Computed values

| formula | theory | energy at the step's foot relative to the terrace [eV] |
|---|---|---|
| single Sb adatom at a close-packed step of Cu(100) | PBEsol | -0.347 |